{"formula": "a 4-atom Cu cluster on bare bixbyite In2O3(111)", "case": "lowest form found, unreacted with the surface", "xc": "r2SCAN+rVV10", "remark": "this method missed its lab check; rests on an intact structure that is metastable against reacting with the surface", "fragmentation energy into adsorbed clusters of 2 and 2 atoms [eV]": 1.18}
{"formula": "cluster of 4 Ru atoms on TiN(111) where the next N layer is replaced in full by O", "case": "lowest total energy among the structures sampled, no cluster-surface reaction", "xc": "r2SCAN+rVV10", "remark": "this method missed its lab check; rests on an intact structure that is metastable against reacting with the surface; an idealized termination", "fragmentation energy into adsorbed clusters of 2 and 2 atoms [eV]": 3.47}
{"formula": "Ta_4 on clean Si(100)-p(2×2) with buckled dimers", "case": "lowest total energy among the structures sampled, no cluster-surface reaction", "xc": "r2SCAN+rVV10", "remark": "this method missed its lab check; an atom lies within the surface; rests on an intact structure that is metastable against reacting with the surface; the flat form isn't level", "fragmentation energy into adsorbed clusters of 2 and 2 atoms [eV]": 2.47}